First-principles data

monoclinic HfO2, (Sr_Hf + C_O) complex, charge +2, on the O site with 3 Hf at 2.04 to 2.14 Å, atom: O with 1 C at 1.30 Å, 2 Hf at 2.17 to 2.41 Å and 1 Sr at 2.36 Å, 1.3 Å from the defect / r2SCAN meta-GGA / O Bader charge q (ground state): -1.32 e / defect-induced change in the Bader charge on oxygen: -0.03 e
α-quartz SiO2 (P3221), S on O's site next to Sn on Si's site, charge +1, spin 1/2, about C1 symmetry, nucleus: O with 2 Si at 1.61 to 1.62 Å, 2.99 Å from the atom with the most spin / r²SCAN on HSE06 geometries / oxygen-17 quadrupole coupling constant (QCC): -5.12 MHz / spin density integrated over the atom's Voronoi cell: 0.020 electrons